Computed values

- orthorhombic Ge1 Pt1 Se1 in Pca2_1, temperature: 300: Boltzmann equation in PET-OMAD (on a structure that the potential relaxed and DFT didn't) phonon MFP at 50% of cumulative κL at room temperature from the Boltzmann transport equation with an MLIP 124.5 nm
- cubic Ir1 Sb1 Te1 in P2_13, temperature: 300: Boltzmann equation in PET-OMAD (on a structure that the potential relaxed and DFT didn't) phonon MFP at 50% of cumulative κL at room temperature from the Boltzmann transport equation with an MLIP 92.9 nm
- GaAlN2 in P3m1, temperature: 300: Boltzmann equation in PET-MAD (on a structure that the potential relaxed and DFT didn't) phonon MFP at 50% of cumulative κL at room temperature from the Boltzmann transport equation with an MLIP 160.4 nm
- tetragonal K2 Na4 S3 in I4/mmm, temperature: 300: Boltzmann equation in PET-MAD (on a structure that the potential relaxed and DFT didn't) phonon MFP at 50% of cumulative κL at room temperature from the Boltzmann transport equation with an MLIP 10.9 nm
- dolomite-type BaTi(BO3)2 in R-3, temperature: 300: Boltzmann equation in PET-OMat (on a structure that the potential relaxed and DFT didn't) phonon MFP at 50% of cumulative κL at room temperature from the Boltzmann transport equation with an MLIP 2.0 nm
- monoclinic Co2 Ni1 O6 Sr1 in C2/m, temperature: 300: Boltzmann equation in PET-OMat (on a structure that the potential relaxed and DFT didn't) phonon MFP at 50% of cumulative κL at room temperature from the Boltzmann transport equation with an MLIP 12.3 nm
- monoclinic hafnium triselenide in P2_1/m, temperature: 300: Boltzmann equation in PET-OMAD (on a structure that the potential relaxed and DFT didn't) phonon MFP at 50% of cumulative κL at room temperature from the Boltzmann transport equation with an MLIP 18.9 nm
- rhombohedral N2 Na1 Re1 in R3m, temperature: 300: Boltzmann equation in PET-MAD (on a structure that the potential relaxed and DFT didn't) phonon MFP at 50% of cumulative κL at room temperature from the Boltzmann transport equation with an MLIP 96.0 nm
- PtSnS in Pca21, temperature: 300: Boltzmann equation in PET-OMAD (on a structure that the potential relaxed and DFT didn't) phonon MFP at 50% of cumulative κL at room temperature from the Boltzmann transport equation with an MLIP 102.2 nm
- tetragonal Hg1 O8 V2 Zr1 in I-4m2, temperature: 300: Boltzmann equation in PET-OMat (on a structure that the potential relaxed and DFT didn't) phonon MFP at 50% of cumulative κL at room temperature from the Boltzmann transport equation with an MLIP 7.8 nm
- bütschliite K2Ca(CO3)2, temperature: 300: Boltzmann equation in PET-MAD (on a structure that the potential relaxed and DFT didn't) phonon MFP at 50% of cumulative κL at room temperature from the Boltzmann transport equation with an MLIP 2.7 nm
- MgGeO2F2 in Cmmm, temperature: 300: Boltzmann equation in PET-MAD (on a structure that the potential relaxed and DFT didn't) phonon MFP at 50% of cumulative κL at room temperature from the Boltzmann transport equation with an MLIP 36.3 nm
- InF3 in R-3c, temperature: 300: Boltzmann equation in PET-OMAD (on a structure that the potential relaxed and DFT didn't) phonon MFP at 50% of cumulative κL at room temperature from the Boltzmann transport equation with an MLIP 13.3 nm
- marcasite-type osmium diphosphide, temperature: 300: Boltzmann equation in PET-OMAD (on a structure that the potential relaxed and DFT didn't) phonon MFP at 50% of cumulative κL at room temperature from the Boltzmann transport equation with an MLIP 133.7 nm